{"compound": "Hf2Si6C7Ge", "space_group": "R3m", "method": "r2SCAN", "average DOS within approximately ±0.4 eV of the Fermi level [states/eV per atom]": 0.159}
{"compound": "Ir2NiCuAl2", "space_group": "P4mm", "system": "-3.6% [110] uniaxial strain", "method": "OFR2", "average DOS within approximately ±0.4 eV of the Fermi level [states/eV per atom]": 0.553}
{"compound": "LiTaO2", "space_group": "P-6m2", "method": "SCAN", "average DOS within approximately ±0.4 eV of the Fermi level [states/eV per atom]": 0.454}
{"compound": "CuNiAl12", "space_group": "R-3", "method": "HSE06", "average DOS within approximately ±0.4 eV of the Fermi level [states/eV per atom]": 0.311}
{"compound": "BaMgAgGa2", "space_group": "F222", "method": "PBEsol", "average DOS within approximately ±0.4 eV of the Fermi level [states/eV per atom]": 0.565}
{"compound": "Ca4PtAg", "space_group": "C2/c", "system": "+1.6% biaxial strain in the (001) plane", "method": "r2SCAN", "average DOS within approximately ±0.4 eV of the Fermi level [states/eV per atom]": 0.608, "E_strain [meV/atom]": 2.554, "average in-plane stress (tensile positive) [GPa]": 0.877}
{"compound": "ZrPd2Ge3", "space_group": "I4/mmm", "system": "cell parameters taken from ZrNi2Ge3", "method": "r2SCAN", "average DOS within approximately ±0.4 eV of the Fermi level [states/eV per atom]": 0.302}
{"compound": "SbAs", "space_group": "Imm2", "method": "HSE06+D3(BJ)", "remark": "doubtful", "average DOS within approximately ±0.4 eV of the Fermi level [states/eV per atom]": 0.078}